Calculated properties

Formula	Symmetry	System	Functional	Remark	Result
CsCuZrCl6	R3m	-	r2SCAN+rVV10	-	formation energy from the elements -1.89 eV per atom
Hg₃SeO₁₀Te₂	No. 4	-	r2SCAN+rVV10	without LO-TO splitting	ω_max(Γ) 848 cm⁻¹
Th-Cu compound Th₂Cu	No. 140	-	DFT-PBE	-	formation energy from the elements -0.10 eV per atom
BiI₂Br	No. 71	-	r2SCAN+rVV10	-	formation energy from the elements -0.57 eV per atom
Sr-Ca-Ga compound SrCaGa₆	No. 74	-	r2SCAN+rVV10	-	formation energy from the elements -0.51 eV per atom
lithium hafnium copper phosphide LiHfCuP₂	No. 156	-	DFT (LDA)	-	density 7.03 g/cc; density of states at the Fermi level 0.11 per eV per atom
cubic perovskite BaNbO3	Pm-3m	-	phonons alone in r2SCAN, at 300 K	-	electron mean free path λ at 300 K (r2SCAN) 16.0 nm
silver scandium selenide AgScSe₂	No. 166	-	r2SCAN+rVV10	-	wavenumber of the softest optical phonon 55 cm⁻¹; max. Gamma-point phonon frequency (incl. LO/TO splitting) 286 cm⁻¹
hafnium mercury boride Hf₃Hg₂B₄	No. 187	-	r2SCAN+rVV10	-	solar absorptance of a flat surface 39 %; LSPR quality factor −ε′/ε″ (λ = 1064 nm) 0.00; reflectance at 1064 nm 72 %; light transmittance τ_v of a layer of thickness 10 nm under daylight illumination 25 %; absolute reflectance anisotropy between polarizations at 1064 nm 6 points
wolframite-type NbInO₄	-	-	r2SCAN+rVV10	-	magnetic moment 0.00 μ_B/atom
Ga2Se3	C2/m	-	hybrid DFT (HSE06)	-	magnetic moment 0.00 μ_B/atom
cesium hafnium fluoride Cs₂HfF₆	No. 164	gap: HSE06, wavelength: 589, thickness: 500	r2SCAN with independent particles and HSE06's gap, at long wavelengths	-	long-wavelength refractive index (IPA) 1.51; long-wavelength birefringence in the independent-particle approximation 0.016
L10 PdFe	-	-	DFT (r2SCAN)	-	volume per atom 13.7 A^3/atom
RbZnAlP2	Cccm	-	Boltzmann equation in r2SCAN	-	relative coherence contribution to the lattice thermal conductivity at 300 K (BTE, r2SCAN) 5 %; direction-averaged lattice contribution to the thermal conductivity at 300 K from Boltzmann transport theory at the r2SCAN level 2.35 W/mK
cesium lithium chloride CsLiCl₂	No. 129	-	PBEsol, Reuss's bound at 300 K	-	Reuss-averaged bulk modulus at 300 K (PBEsol) 15.4 GPa
lutetium bismuth rhenium oxide LuBi₂ReO₈	No. 5	-	DFT (r2SCAN)	-	calculated direct gap E_g^dir 2.64 eV
RaTeI	Pma2	-	r2SCAN+rVV10	-	volume per atom 41.9 A^3/atom
sodium tin fluoride Na₄Sn₃F₁₀	No. 15	-	r2SCAN with independent particles and HSE06's gap, where absorption reaches 1 per μm	by direct transitions alone, 0.43 eV above the indirect gap	threshold energy hν for an absorption coefficient of 1 per micron 4.65 eV
PrBi2AuO4	P4/mmm	-	DFT (r2SCAN)	-	density 9.60 g/cc; energy above the lowest-energy combination of other phases 82 meV per atom
Ho2Zr2O7	Fd-3m	-	DFT (r2SCAN)	4f moments left out	magnetic moment 0.00 μ_B/atom
lanthanum titanium antimonide La₃TiSb₅	No. 193	-	a learned potential, Reuss's bound at 300 K, on a structure that the potential relaxed and DFT didn't	-	MLIP-predicted bulk modulus (Reuss average) at 300 K 65.9 GPa
PtBe	P4/mmm	-	DFT (r2SCAN)	-	density 14.91 g/cc; energy above the lowest-energy combination of other phases -27 meV per atom; cohesive energy E_c 5.51 eV per atom; density of states at the Fermi level 0.20 per eV per atom
Bi₂LaTe₂I₅	No. 12	-	HSE06+D3	-	volume per atom 36.8 A^3/atom
calcium tungsten nitride CaWN₂	No. 194	-	DFT (r2SCAN)	-	volume per atom 11.2 A^3/atom
HgAg₂I₂Br₂	No. 5	-	DFT (r2SCAN)	-	formation energy from the elements -0.41 eV per atom
Pd-Ga compound Pd₇Ga₃	No. 12	-	DFT (r2SCAN)	-	formation energy from the elements -0.55 eV per atom
samarium tantalum oxide Sm₃TaO₇	No. 40	-	DFT (r2SCAN)	-	formation energy from the elements -3.65 eV per atom
Cs-Pt-Hg-Cd compound Cs₂PtHgCd	No. 71	-	DFT (r2SCAN)	-	volume per atom 34.3 A^3/atom
KSbP₂S₆	No. 19	-	r2SCAN+rVV10	-	largest squared coupling factor of the thickness-shear mode 4.0 %; largest transverse piezoelectric stress coefficient e31,f of a film clamped in plane 0.56 C/m2; maximum piezoelectric energy-harvesting FOM (e31,f)²/(ε_0ε_r) 1.2 GPa
silver mercury tin telluride Ag₂HgSnTe₄	No. 121	-	HSE06 with spin-orbit coupling	-	HSE06 band gap including spin–orbit coupling 0.00 eV; topological gap (HSE06) 0.00 eV
ZrLuO₃Cl	No. 129	-	r2SCAN+rVV10	without LO-TO splitting	ω_max(Γ) 677 cm⁻¹
Na2SrSnSe4	Fmm2	-	r2SCAN+rVV10	-	minimum optical phonon frequency at q = 0 53 cm⁻¹; max. Gamma-point phonon frequency (incl. LO/TO splitting) 256 cm⁻¹